Q: What does rev-vdW-DF2 give for monolayer boron phosphide on a polar monolayer of α-In2Se3-type Ga2Se3 (2×2 on √3×√3 cells, rotated by 30°, the polar layer strained to fit, the polar layer's dipole towards boron phosphide, which lies on its fourfold side) (remark: not checked against measurements)?
A: The valence band offset (boron phosphide's edge minus the polar layer's) is -0.613 eV, the valence band edge of boron phosphide relative to the vacuum below the polar layer is -6.561 eV, the conduction band offset (boron phosphide's edge minus the polar layer's) is -0.665 eV and the conduction band edge of boron phosphide relative to the vacuum below the polar layer is -5.658 eV.

Q: What does harmonic transition-state theory on rev-vdW-DF2 give for the elementary step NH₂N* + * → NH₂* + N* on Rh(100) (remark: this method missed its lab check on barriers)?
A: The log10 of the forward rate constant in s⁻¹ (200 °C) is 5.5, the log10 of the forward rate constant in s⁻¹ (300 °C) is 6.7, the log10 of the forward rate constant in s⁻¹ (400 °C) is 7.5 and the log10 of the backward rate constant in s⁻¹ (300 °C, per site at unit coverages) is -5.2.

Task: estimate the spin-polarized r²SCAN+rVV10 on geometries relaxed without spin result for a shorted capacitor of tetragonal (P4mm) KNbO3 (001) between Ru-ended RuAl(001) electrodes (16 cation planes thick, ending in NbO2 below and KO above, CsCl-type RuAl strained to fit the film, abrupt single-domain model) (remark: not checked against measurements; the electrode is strained by up to 5.8%).
Answer: energy difference between the polarities (polarized up minus down) 0.07 J/m²

Task: estimate the HSE result for Zn on Ge's site in rutile GeO2 (P42/mnm) (charge -1, spin 1/2, about D2h symmetry).
Answer: net spin on all the Ge atoms -0.02 electrons, net spin on all the O atoms 0.83 electrons and net spin on all the Zn atoms 0.19 electrons

Q: What does HSE06 ΔSCF on r²SCAN+rVV10 geometries give for an O atom (bonded to C, and to La of the surface; accepting an H bond from O) of intact adsorbed acetylacetone (enol) on La₂O₃(0001) (hexagonal, hydroxylated, 10.0 OH/nm²) (adsorbed at an areal density of 0.83/nm²) (remark: its lab check passed, but had no case like this; one of several forms of this termination; the surface is metastable, as it has a lower form; at best metastable, as a reacted form is lower; a bond of the surface opens; a little less sure, as it converged slowly)?
A: The core-level O 1s binding energy (from the vacuum level of the adsorbate-free surface, calibrated to one measured line) is 534.35 eV.

Q: What does LC-ωPBE-D3(BJ)/SMD//B3LYP-D4 give for the reaction in which HO₂⁻ in water oxidizes the silicon–silicon bond of the Si model cluster Si(SiH₃)F₂-SiH₃ (microsolvated by 6 additional H2O, c(etchant) = 1 mol/L, oxidation in multiple steps) (remark: this method missed its lab check; no saddle was found, so a constrained structure stands in for it)?
A: The Gibbs energy of the first transition state relative to the separated reactants (Si-O forms, 25 °C) is 21.4 kJ/mol.

Task: estimate the ωB97X-D3(BJ) result for the first-order saddle point on the gas-phase addition pathway from OsO₄ + CH₃OH to OsO₃(CH₃O)(OH) (on the S = 0 spin surface).
Answer: H-O distance (breaking bond) 1.30 Å, H-O Mayer bond order (breaking bond) 0.37, Os-O distance (forming bond) 2.15 Å, Os-O Mayer bond order (forming bond) 0.52, H-O distance (forming bond) 1.14 Å and H-O Mayer bond order (forming bond) 0.58

Task: estimate the r²SCAN + T-matrix and Boltzmann transport result for a Sn atom occupying a Se lattice site (SnSe) in ZnSe (1×10^20 uncharged defects per cm³, each with 2 unpaired electrons) (remark: this method missed its lab check; leaves out scattering by the defect's spin or reorientation; rough, as its electronic state depends on the k-points; rough, as a distortion around the defect is nearly unstable).
Answer: lattice thermal conductivity at 300 K (free paths limited by boundaries to 20 nm) 3.13 W/(m K), lattice thermal conductivity at 300 K (free paths limited by boundaries to 100 nm) 5.07 W/(m K) and lattice thermal conductivity at 300 K (free paths limited by boundaries to 1000 nm) 6.60 W/(m K)

Q: What does r²SCAN give for SiC (F4̄3m, No. 216) (one-dimensional strain normal to (110), laterally clamped)?
A: The distance between the Si-C neighbours that the load stretches most (at 15% tensile strain) is 2.070 Å, the distance between the Si-C neighbours that the load stretches most (at 18% tensile strain) is 2.113 Å, the distance between the Si-C neighbours that the load stretches most (at 21% tensile strain) is 2.158 Å, the distance between the Si-C neighbours that the load stretches most (at 24% tensile strain) is 2.204 Å, the distance between the Si-C neighbours that the load stretches most (at 27% tensile strain) is 2.249 Å and the distance between the Si-C neighbours that the load stretches most (at 30% tensile strain) is 2.296 Å.

Task: estimate the GGA-PBEsol result for a single Ru adatom on the Cu(100) surface alloy with 25 at.% W in the outermost layer (remark: the same calculation in r2SCAN+rVV10 missed its lab check on metal adatoms; a lower site may have been missed; probably depends on the cell's size; the added element's arrangement is assumed; one such structure, met by chance).
Answer: adsorption energy from the free atom, once it has entered or rearranged the surface -8.394 eV

Q: What does r²SCAN give for dissolved La in MoN (Pnma, No. 62) (rich limits from the elemental reference phases or the onset of spontaneous vacancy formation, neglecting secondary compound phases) (remark: this method missed its lab check; the perfect host can distort, which makes this less sure; this route is in doubt)?
A: The equilibrium activation energy of diffusion by Mo vacancies, from its most stable site (Mo-rich) is 2.61 eV and the equilibrium activation energy of diffusion by Mo vacancies, from its most stable site (N-rich) is 1.58 eV.

Task: estimate the optB88-vdW//rev-vdW-DF2 result for Ir(CH₂CHCH) adsorbed on Si-terminated IrSi(011) (axes b < a < c) carrying 15.3 preadsorbed Si per nm² (supercell area of 1.57 nm²) (remark: the same calculation in rev-vdW-DF2 missed its lab check on clean surfaces; the surface itself rearranges; the layer is metastable).
Answer: formation energy (against Ir(s), CH4(g) and H2(g)) 1.46 eV

Q: What does DD-r²SCAN give for the Bi-Te pair (BiSi–TeSi) in Si (total spin moment of 1 μB in the +2 charge state and 0 μB in the +1 charge state) (remark: one charge is never the lowest (negative U); it has rearranged away from the named sites; the pair isn't bound at some charges)?
A: The mass-weighted displacement ΔQ between the charge states (+2/+1) is 9.02 amu^½ Å and the largest displacement of an atom between the charge states (+2/+1) is 0.59 Å.

Task: estimate the r²SCAN result for cleavage on the (100) plane of SnO₂ (P4₂/mnm, No. 136) (rutile phase, oxygen termination on both faces, cut through a 0.53 Å interlayer gap).
Answer: traction (at a rigid opening of 1.05 Å) 17.9 GPa, traction (at a rigid opening of 1.4 Å) 11.1 GPa, traction (at a rigid opening of 1.9 Å) 5.25 GPa, traction (at a rigid opening of 2.6 Å) 1.95 GPa and traction (at a rigid opening of 3.6 Å) 0.49 GPa

Q: What does GGA-PBEsol give for a single N adatom on bare α-quartz SiO2(0001), closed by siloxane bridges (remark: the same calculation in r2SCAN+rVV10 missed its lab check on barriers; the adatom is metastable, as it's lower once it enters or rearranges the surface)?
A: The hopping diffusion barrier in the easiest direction is 0.000 eV and the hopping diffusion barrier in the second easiest direction is 0.005 eV.

Task: estimate the B3LYP-D4/C-PCM result for the first intermediate in the aqueous cleavage of the Si-O bond of Si(OH)2F-OH by F⁻ with NH4⁺ (3 further explicit waters, etchant at 1 mol/L, its parts already together, associative path; at this point: adduct).
Answer: Si-O distance (bond to the leaving group) 1.682 Å

Task: estimate the HSE result for interstitial hydrogen near the interface between amorphous ZrO₂ and the underlying amorphous Al₂O₃ (on the a-ZrO₂ side, 1.9 Å from interface 2, bonds: 1 O at charge +1, 2 Zr at charge -1, Fermi level at the valence band maximum of a-ZrO₂, chemical potential from H₂ molecules) (remark: one site in one model; the H stays a proton, with its electrons on the stack's own atoms; not checked against measurements).
Answer: formation energy (charge 0) 0.71 eV

Q: What does r²SCAN+rVV10 give for the band of the scissor of NH2 bonded to Si (one mode per cell) at the reacting site before the step N-HfCl2(NH2)* + NH3 → N-HfCl(NH2)2* + HCl (earlier: HfCl4 binds at N-H and loses Cl as HCl, then NH3 replaces the grafted group's Cl with NH2, releasing HCl) on β-Si₃N₄(0001) covered with NH₂ (6.0 nm⁻²) and NH (6.0 nm⁻²) (1.5 nm² surface cell) (remark: not checked against measurements)?
A: The infrared intensity (per cell, field normal to the surface) is 24 km/mol.

Task: estimate the transition-state theory on r²SCAN+rVV10 result for the reaction Si-O + H2 → Si-H + H-O of one molecule with one Si-O bond in amorphous Si₄₀O₇₀ cell representing SiOₓ at x = 1.75 (attack on Si bonded to 3 O and 1 Si, at one 1.65 Å bond chosen for a low-energy TS, the leaving O linking 2 Si at 135°) (remark: not checked against measurements; the glass is a bond-switching model; no tunnelling or back reaction).
Answer: log10 of the prefactor in s⁻¹ (including the zero-point term, 900 °C) 10.2

Task: estimate the r²SCAN ΔSCF on HSE06 geometries result for a Hf atom (bonded to 6 O at 2.03 to 2.22 Å; 2.1 Å from the defect's centre; 6.4 Å into the orthorhombic Hf0.5Zr0.5O2 from the interface) at an O vacancy (charge 0; 5.9 Å into the orthorhombic Hf0.5Zr0.5O2 from the interface) in a stack of o-phase Hf₀.₅Zr₀.₅O₂(100) on an amorphous SiO₂ layer (remark: atoms' shifts narrowly missed their lab check; one small model of the interface; the alloy is an ordered stand-in; the frozen core made Hf's shifts 21% too large in test molecules).
Answer: core-level Hf 4f binding-energy shift (relative to the same atom without the defect) -0.65 eV

Q: What does PBEsol ΔSCF on r²SCAN geometries give for the Ge-Ti pair (GeZr–TiZr) in monoclinic ZrO₂ (P2₁/c, No. 14) (charge 0, atom: Ge with 6 O at 1.87 to 2.26 Å, part of the defect) (remark: such values missed their lab check)?
A: The core-level Ge 2p binding-energy shift (relative to Ge on Zr's site at charge 0) is -0.07 eV.

Q: What does rev-vdW-DF2 give for P at a subsurface interstitial site of the Si/Ti-terminated Ti₅Si₃(0001) surface (2.1 P atoms/nm², lowest-energy site 2.15–4.3 Å below the surface) (remark: this method missed its lab check on pure metals)?
A: The absorption energy (P taken from gaseous PH3 minus 3/2 H2, negative if exothermic) is -2.65 eV and the energy relative to P on the surface is -0.60 eV.

Task: estimate the TASK result for an interstitial O atom close to the interface of a-Al₂O₃ with bixbyite-type In₂O₃(001) (0.0 Å into the amorphous Al2O3 from interface 2, bonded to 2 Al + 1 O at charge +2, bonded to 4 In at charge -2) (remark: one site in one model; shallow levels aren't counted; the defect moves or rebonds away from this site).
Answer: stable charge with the Fermi level at the VBM of bixbyite In2O3 2 e and stable charge with the Fermi level at the CBM of bixbyite In2O3 -2 e

Q: What does r²SCAN give for an O atom (bonded to 2 In and 2 Zn; 3.98 Å from the defect) at interstitial H (charge -1; as H on metal; nearest metals In at 1.9 Å, In at 2.0 Å, In at 2.6 Å, In at 3.2 Å and In at 3.5 Å) in amorphous indium-zinc oxide (1:1 In:Zn) (remark: such values missed their lab check; a learned potential made the glass; usually not the lowest form at this charge)?
A: The quadrupole coupling C_Q of ¹⁷O is 1.35 MHz and the field-gradient asymmetry η is 0.42.